Calculated properties

At the HSE06 level, the P-Ca pair (PN–CaGa) in wurtzite GaN (charge-state-specific ground-state geometry) (remark: not checked against measurements) shows a ΔEf (q = 0) at a hydrostatic volume change ΔV/V0 = -1.5% of 459 meV, a ΔEf (q = 0) at a hydrostatic volume change ΔV/V0 = +1.5% of -450 meV, a change in defect formation energy at +2% biaxial strain in the (001) plane for charge state 0 of -1246 meV and a change in defect formation energy at +1% strain under uniaxial stress along [100] for charge state 0, most favorable orientation of -220 meV.

At the HSE06 level, the F-S pair (Fᵢ–S(Ge)) in diamond-cubic Ge (No. 227) (charge-state-specific ground-state geometry) shows a change in defect formation energy at -1.5% volumetric strain under hydrostatic deformation, charge state -1, Fermi level at the VBM of 75 meV, a formation energy relative to the unstrained crystal at -2% biaxial strain in the (001) plane, most stable orientation, defect charge -1, Fermi energy at the valence band edge of -76 meV and a strain-induced shift in formation energy for the lowest-energy defect orientation, uniaxial stress along [110], -1% strain, q = -1, EF = E_VBM of -117 meV.

According to HSE06, the vacancy-Hf pair (VO–HfLa) in hexagonal La₂O₃ (No. 164) (charge-state-specific ground-state geometry) (remark: the supercell may bias an open shell's anisotropy; not checked against measurements) has a change in defect formation energy at -1.5% volumetric strain under hydrostatic deformation, charge state +2, Fermi level at the VBM of -86 meV, a change in defect formation energy at +1.5% volumetric strain under hydrostatic deformation, charge state +2, Fermi level at the VBM of 66 meV, a formation enthalpy change of the defect in charge state +2 with -2% equibiaxial strain in the (001) plane, Fermi energy at the valence-band edge of -386 meV, a strain-induced shift in formation energy for the lowest-energy defect orientation, uniaxial stress along [100], -1% strain, q = +2, EF = E_VBM of 21 meV and a strain-induced shift in formation energy for the lowest-energy defect orientation, uniaxial stress along [100], +1% strain, q = +2, EF = E_VBM of 53 meV.

According to HSE06, the Si-B pair (SiC–BC) in 4H-SiC (charge-state-specific ground-state geometry) (remark: not checked against measurements) has a ΔEf (q = 0) at a hydrostatic volume change ΔV/V0 = -1.5% of 419 meV, a ΔEf (q = 0) at a hydrostatic volume change ΔV/V0 = +1.5% of -411 meV, a change in defect formation energy at -2% biaxial strain in the (001) plane for charge state 0 of 860 meV, a change in defect formation energy at +2% biaxial strain in the (001) plane for charge state 0 of -858 meV, a change in defect formation energy at -1% strain under uniaxial stress along [100] for charge state 0, most favorable orientation of 70 meV and a change in defect formation energy at +1% strain under uniaxial stress along [100] for charge state 0, most favorable orientation of -222 meV.

According to HSE06, the Ga-Ga pair (GaSi–GaSi) in quartz (SiO₂) (No. 154) (charge-state-specific ground-state geometry) (remark: not checked against measurements) has a ΔEf (q = 0) at a hydrostatic volume change ΔV/V0 = -1.5% of 78 meV, a ΔEf (q = 0) at a hydrostatic volume change ΔV/V0 = +1.5% of -76 meV, a change in defect formation energy at -2% biaxial strain in the (001) plane for charge state 0 of 275 meV, a change in defect formation energy at +2% biaxial strain in the (001) plane for charge state 0 of -280 meV, a change in defect formation energy at -1% strain under uniaxial stress along [100] for charge state 0, most favorable orientation of 27 meV and a change in defect formation energy at +1% strain under uniaxial stress along [100] for charge state 0, most favorable orientation of -94 meV.

At the HSE06 level, the Zr-Zn pair (ZrGa–ZnGa) in β-Ga₂O₃ (No. 12) (charge-state-specific ground-state geometry) (remark: not checked against measurements) shows a ΔEf (q = 0) at a hydrostatic volume change ΔV/V0 = -1.5% of 207 meV, a ΔEf (q = 0) at a hydrostatic volume change ΔV/V0 = +1.5% of -204 meV, a change in defect formation energy at -2% biaxial strain in the (001) plane for charge state 0 of 362 meV, a change in defect formation energy at +2% biaxial strain in the (001) plane for charge state 0 of -381 meV, a change in defect formation energy at -1% strain under uniaxial stress along [100], charge state 0 of 44 meV and a change in defect formation energy at +1% strain under uniaxial stress along [100], charge state 0 of -43 meV.

At the HSE06 level, Hf on In's site next to Mg on In's site in bixbyite In2O3 (Ia-3) (in its lowest form at each charge) (remark: the supercell may bias an open shell's anisotropy; not checked against measurements) shows a change in defect formation energy at -1.5% volumetric strain under hydrostatic deformation, charge state +1, Fermi level at the VBM of -77 meV, a change in defect formation energy at +1.5% volumetric strain under hydrostatic deformation, charge state +1, Fermi level at the VBM of 68 meV, a formation energy relative to the unstrained crystal at -2% biaxial strain in the (001) plane, most stable orientation, defect charge +1, Fermi energy at the valence band edge of -184 meV, a formation energy relative to the unstrained crystal at +2% biaxial strain in the (001) plane, most stable orientation, defect charge +1, Fermi energy at the valence band edge of 59 meV, a strain-induced shift in formation energy for the lowest-energy defect orientation, uniaxial stress along [110], -1% strain, q = +1, EF = E_VBM of -38 meV and a strain-induced shift in formation energy for the lowest-energy defect orientation, uniaxial stress along [110], +1% strain, q = +1, EF = E_VBM of 3 meV.

At the HSE06 level, the Si-Mg pair (SiAl–MgAl) in α-Al₂O₃ (No. 167) (charge-state-specific ground-state geometry) (remark: not checked against measurements) shows a ΔEf (q = 0) at a hydrostatic volume change ΔV/V0 = -1.5% of 21 meV, a ΔEf (q = 0) at a hydrostatic volume change ΔV/V0 = +1.5% of -23 meV, a change in defect formation energy at -2% biaxial strain in the (001) plane for charge state 0 of 36 meV, a change in defect formation energy at +2% biaxial strain in the (001) plane for charge state 0 of -49 meV, a change in defect formation energy at -1% strain under uniaxial stress along [100] for charge state 0, most favorable orientation of 6 meV and a change in defect formation energy at +1% strain under uniaxial stress along [100] for charge state 0, most favorable orientation of -9 meV.

According to HSE06, the P-B pair (PSi–BSi) in orthorhombic Si₂N₂O (No. 36) (charge-state-specific ground-state geometry) (remark: not checked against measurements) has a ΔEf (q = 0) at a hydrostatic volume change ΔV/V0 = -1.5% of -100 meV, a ΔEf (q = 0) at a hydrostatic volume change ΔV/V0 = +1.5% of 102 meV, a change in defect formation energy at +2% biaxial strain in the (001) plane for charge state 0 of 15 meV, a change in defect formation energy at -1% strain under uniaxial stress along [100], charge state 0 of 59 meV and a change in defect formation energy at +1% strain under uniaxial stress along [100], charge state 0 of -74 meV.

At the HSE06 level, the vacancy-Be pair (VN–BeB) in cubic BN (No. 216) (charge-state-specific ground-state geometry) (remark: not checked against measurements) shows a change in defect formation energy at -1.5% volumetric strain under hydrostatic deformation, charge state +1, Fermi level at the VBM of 126 meV, a change in defect formation energy at +1.5% volumetric strain under hydrostatic deformation, charge state +1, Fermi level at the VBM of -134 meV, a formation energy relative to the unstrained crystal at -2% biaxial strain in the (001) plane, most stable orientation, defect charge +1, Fermi energy at the valence band edge of 309 meV, a formation energy relative to the unstrained crystal at +2% biaxial strain in the (001) plane, most stable orientation, defect charge +1, Fermi energy at the valence band edge of -147 meV, a strain-induced shift in formation energy for the lowest-energy defect orientation, uniaxial stress along [110], -1% strain, q = +1, EF = E_VBM of 86 meV and a strain-induced shift in formation energy for the lowest-energy defect orientation, uniaxial stress along [110], +1% strain, q = +1, EF = E_VBM of -58 meV.

At the HSE06 level, the O-Pt pair (Oᵢ–Pt(Si)) in diamond cubic Si (charge-state-specific ground-state geometry) shows a ΔEf (q = 0) at a hydrostatic volume change ΔV/V0 = -1.5% of 89 meV, a ΔEf (q = 0) at a hydrostatic volume change ΔV/V0 = +1.5% of -87 meV, a formation energy shift for q = 0 under -2% in-plane biaxial strain on (001), energetically preferred orientation of -162 meV, a formation energy shift for q = 0 under +2% in-plane biaxial strain on (001), energetically preferred orientation of -294 meV, a change in defect formation energy at -1% strain under uniaxial stress along [110] for charge state 0, most favorable orientation of -89 meV and a change in defect formation energy at +1% strain under uniaxial stress along [110] for charge state 0, most favorable orientation of -165 meV.

At the HSE06 level, the C-C pair (CN–CN) in wurtzite AlN (charge-state-specific ground-state geometry) (remark: the spin is unsure; not checked against measurements) shows a change in defect formation energy at -1.5% volumetric strain under hydrostatic deformation, charge state +2, Fermi level at the VBM of 230 meV, a change in defect formation energy at +1.5% volumetric strain under hydrostatic deformation, charge state +2, Fermi level at the VBM of -231 meV, a formation enthalpy change of the defect in charge state +2 with -2% equibiaxial strain in the (001) plane, Fermi energy at the valence-band edge of 109 meV, a formation enthalpy change of the defect in charge state +2 with +2% equibiaxial strain in the (001) plane, Fermi energy at the valence-band edge of -213 meV, a strain-induced shift in formation energy for the lowest-energy defect orientation, uniaxial stress along [100], -1% strain, q = +2, EF = E_VBM of -16 meV and a strain-induced shift in formation energy for the lowest-energy defect orientation, uniaxial stress along [100], +1% strain, q = +2, EF = E_VBM of -45 meV.

At the HSE06 level, Al on Ge's site next to Ga on Ge's site in rutile GeO2 (P42/mnm) (in its lowest form at each charge) (remark: the supercell may bias an open shell's anisotropy; not checked against measurements) shows a ΔEf (q = 0) at a hydrostatic volume change ΔV/V0 = -1.5% of 94 meV, a ΔEf (q = 0) at a hydrostatic volume change ΔV/V0 = +1.5% of -95 meV, a change in defect formation energy at -2% biaxial strain in the (001) plane for charge state 0 of 149 meV, a change in defect formation energy at +2% biaxial strain in the (001) plane for charge state 0 of -122 meV, a change in defect formation energy at -1% strain under uniaxial stress along [100], charge state 0 of 17 meV and a change in defect formation energy at +1% strain under uniaxial stress along [100], charge state 0 of -20 meV.

At the HSE06 level, B on Be's site next to Li on Be's site in wurtzite BeO (P63mc) (in its lowest form at each charge) (remark: not checked against measurements) shows a change in defect formation energy at -1.5% volumetric strain under hydrostatic deformation, charge state +1, Fermi level at the VBM of 60 meV, a change in defect formation energy at +1.5% volumetric strain under hydrostatic deformation, charge state +1, Fermi level at the VBM of -62 meV, a formation enthalpy change of the defect in charge state +1 with -2% equibiaxial strain in the (001) plane, Fermi energy at the valence-band edge of 127 meV, a formation enthalpy change of the defect in charge state +1 with +2% equibiaxial strain in the (001) plane, Fermi energy at the valence-band edge of -78 meV, a strain-induced shift in formation energy for the lowest-energy defect orientation, uniaxial stress along [100], -1% strain, q = +1, EF = E_VBM of -8 meV and a strain-induced shift in formation energy for the lowest-energy defect orientation, uniaxial stress along [100], +1% strain, q = +1, EF = E_VBM of -26 meV.

At the HSE06 level, the W-Sc pair (WHf–ScHf) in monoclinic HfO₂ (No. 14) (charge-state-specific ground-state geometry) (remark: the supercell may bias an open shell's anisotropy; not checked against measurements) shows a change in defect formation energy at -1.5% volumetric strain under hydrostatic deformation, charge state -1, Fermi level at the VBM of -34 meV, a change in defect formation energy at +1.5% volumetric strain under hydrostatic deformation, charge state -1, Fermi level at the VBM of 54 meV, a formation enthalpy change of the defect in charge state -1 with -2% equibiaxial strain in the (001) plane, Fermi energy at the valence-band edge of -9 meV, a formation enthalpy change of the defect in charge state -1 with +2% equibiaxial strain in the (001) plane, Fermi energy at the valence-band edge of 17 meV, a formation energy change ΔE_form at the VBM for defect charge -1 (uniaxial stress ∥ [100], -1% strain) of 32 meV and a formation energy change ΔE_form at the VBM for defect charge -1 (uniaxial stress ∥ [100], +1% strain) of -30 meV.

According to HSE06, antisite Sb on the Ga sublattice (SbGa) in zinc-blende GaSb (No. 216) (charge-state-specific ground-state geometry) (remark: not checked against measurements) has a change in defect formation energy at -1.5% volumetric strain under hydrostatic deformation, charge state +1, Fermi level at the VBM of 108 meV, a change in defect formation energy at +1.5% volumetric strain under hydrostatic deformation, charge state +1, Fermi level at the VBM of -104 meV, a formation enthalpy change of the defect in charge state +1 with -2% equibiaxial strain in the (001) plane, Fermi energy at the valence-band edge of 237 meV, a formation enthalpy change of the defect in charge state +1 with +2% equibiaxial strain in the (001) plane, Fermi energy at the valence-band edge of -29 meV, a formation energy change ΔE_form at the VBM for defect charge +1 (uniaxial stress ∥ [110], -1% strain) of 96 meV and a formation energy change ΔE_form at the VBM for defect charge +1 (uniaxial stress ∥ [110], +1% strain) of -11 meV.

According to HSE06, the H-vacancy pair (Hᵢ–V(Ga)) in zinc-blende GaAs (charge-state-specific ground-state geometry) has a change in defect formation energy at -1.5% volumetric strain under hydrostatic deformation, charge state -2, Fermi level at the VBM of -62 meV, a change in defect formation energy at +1.5% volumetric strain under hydrostatic deformation, charge state -2, Fermi level at the VBM of 46 meV, a formation energy relative to the unstrained crystal at -2% biaxial strain in the (001) plane, most stable orientation, defect charge -2, Fermi energy at the valence band edge of -284 meV, a formation energy relative to the unstrained crystal at +2% biaxial strain in the (001) plane, most stable orientation, defect charge -2, Fermi energy at the valence band edge of -231 meV, a strain-induced shift in formation energy for the lowest-energy defect orientation, uniaxial stress along [110], -1% strain, q = -2, EF = E_VBM of -150 meV and a strain-induced shift in formation energy for the lowest-energy defect orientation, uniaxial stress along [110], +1% strain, q = -2, EF = E_VBM of -58 meV.